crystal  case  method  remark  result
free-standing (211) slab of antipolar orthorhombic (Pbca) Hf$_{0.5}$Zr$_{0.5}$O$_2$ with 5 cation layers  indexed on a 10.0 × 5.2 × 5.1 Å cell, Hf and Zr in alternate planes, with 8 H2O taken up on each face per 90 Å² cell  r2SCAN+rVV10  not checked against measurements; some molecules are loosely bound and turn easily; sensitive to the arrangement of H  percent change in the distance between cation planes 1 and 2 with respect to the bulk (counting from the side with the higher vacuum level) -0.3 %; percent change in the distance between cation planes 2 and 3 with respect to the bulk (counting from the side with the higher vacuum level) 0.1 %; percent change in the distance between cation planes 3 and 4 with respect to the bulk (counting from the side with the higher vacuum level) 0.1 %; percent change in the distance between cation planes 4 and 5 with respect to the bulk (counting from the side with the higher vacuum level) -0.1 %
vacuum-separated ZrO$_2$ (101) slab containing 5 cation planes and constructed from the tetragonal structure (space group P42/nmc)  indexed on a 3.6 × 3.6 × 5.2 Å cell, at -3% biaxial strain, bare  r2SCAN+rVV10  this method missed its lab check  percent change in the distance between cation planes 1 and 2 with respect to the bulk (counting inward from each surface and averaging the two) -7.4 %; percent change in the distance between cation planes 2 and 3 with respect to the bulk (counting inward from each surface and averaging the two) -5.5 %
vacuum-separated HfO$_2$ (101) slab containing 6 cation planes and constructed from the tetragonal structure (space group P42/nmc)  indexed on a 3.6 × 3.6 × 5.2 Å cell, bare  r2SCAN+rVV10  this method missed its lab check  percent change in the distance between cation planes 1 and 2 with respect to the bulk (counting inward from each surface and averaging the two) -1.9 %; percent change in the distance between cation planes 2 and 3 with respect to the bulk (counting inward from each surface and averaging the two) -0.3 %; percent change in the distance between cation planes 3 and 4 with respect to the bulk (counting inward from each surface and averaging the two) -0.3 %